DFT results

formula  space group  case  method  remark  spin-up minus spin-down electron count in the atom's Voronoi cell [electrons]
4H-SiC  P63mc  Be on Si's site next to Ti on Si's site, 4H polytype, charge -1, spin 1/2, on the hexagonal site of Si and the quasi-cubic site of Si, about C1 symmetry, nucleus: Si with 4 C at 1.86 to 1.90 Å, 1.86 Å from the atom with the most spin, the 3rd highest in isotropic coupling's size of 3 such  PBEsol on HSE06 geometries  -  0.008
monoclinic HfO2  P21/c  Nb substitutional on Hf paired with a F substitutional on O, charge -1, spin 1/2, on the O site with 3 Hf at a mean 2.08 Å, about C1 symmetry, nucleus: Nb with 6 O at 2.10 to 2.28 Å and 1 F at 2.24 Å, part of the defect and with the most spin  r2SCAN on HSE06 geometries  this charge is never the stable one  0.938